Formula, Case, Method, Remark, "Electronic energy of the fourth transition state relative to the separated reactants (P-O forms, Al-P breaks, O-O breaks and H transfer) [kJ/mol]"
the aqueous oxidation of the Al-P bond of Al(OH)2(H2O)-PH2 (a cluster model of AlP) by H2O2, "3 further explicit waters, etchant at 1 mol/L, multistep oxidation", ωB97M-V/SMD//B3LYP-D4, "this method missed its lab check; probably too high, as this functional overestimates saddles with a long O-O bond; includes the metal's uptake of water; the metal may hold too few waters", -25.8